YAlF6 in Fm-3m, +3% biaxial strain in the (001) plane | HSE06 | volume 16.6 Å³/atom
Mg₃Zn₂Se₅ in I4̄m2 | HLE17 | hole mass (harmonic mean over directions) 0.656 m_e
BaPbS₂ in Pm | PBEsol | transverse speed of sound in a polycrystal 1.687 km/s | elastic Debye temperature 181.8 K
BaSrCdP₂ in Cmc2₁, on the lattice of BaSrZnP2 | r²SCAN (remark: without LO-TO splitting) | highest zone-center phonon 283 cm-1